α-cristobalite SiO2(101) surface with 4.9 single silanol groups/nm², reaction O-GeMe3* + H → O-GeMe2* + CH4 (ligand's removal by a hydrogen atom; following O-H* + GeMe4 → O-GeMe3* + CH4; the grafted Ge is bonded to one O of the surface), 1.63 nm² cell; HSE06-D3(BJ)//r²SCAN+rVV10 with a ωB97M-V cluster correction (remark: not checked against measurements); adsorption energy before reaction (negative if bound): 0.02 eV; reaction energy (from the separated reactants to the separated products): -1.11 eV; reaction energy (from the separated reactants to the adsorbed products, before desorption): -1.29 eV; desorption energy of the gaseous product: 0.18 eV
fluorinated α-Al2O3(0001), with 10.2 F per nm², ligand transfer F* + B(CH3)3 → CH3* + BF(CH3)2, which hands CH3 to a top Al atom (originally bonded to 2 O and 2 F), 1.37 nm² cell; ωB97M-V//r²SCAN+rVV10 (remark: not checked against measurements; the starting site has a lower form); adsorption energy before reaction (negative if bound): -0.41 eV; reaction energy (from the separated reactants to the separated products): 0.04 eV; reaction energy (from the separated reactants to the adsorbed products, before desorption): -0.26 eV; desorption energy of the gaseous product: 0.30 eV
Ge(100)-2×1 with the dangling bond of every dimer atom saturated by one H, etch step (*Ge)2(*GeH)Ge• + C2F6(g) → (*Ge)2(*GeH)GeF + CF3(CF2)(g) (the dangling bond taking F from C2F6), 1.28 nm² cell; r²SCAN+rVV10 (remark: not checked against measurements); adsorption energy before reaction (negative if bound): -0.26 eV; reaction energy (from the separated reactants to the separated products): 0.48 eV; reaction energy (from the separated reactants to the adsorbed products, before desorption): 0.21 eV; desorption energy of the gaseous product: 0.28 eV